Simulation summary

formula  system  method  H→D isotope shift of the defect's harmonic vibrational frequency [cm⁻¹]  ratio of harmonic wavenumbers before and after replacing the H atom in the defect with deuterium  harmonic isotope shift for ³²S → ³⁴S at an S atom 1.35 Å from the defect's H [cm⁻¹]
2H-WS2  pair made of a vacancy on the W sublattice and the H interstitial (V_W–H_i), 2H polytype, at the measured lattice, charge 0, Cs symmetry, local vibrational mode: the 3rd highest of 3, a bend or wag of H across its bond to S  DFT-r2SCAN  -179.5  1.364  -0.9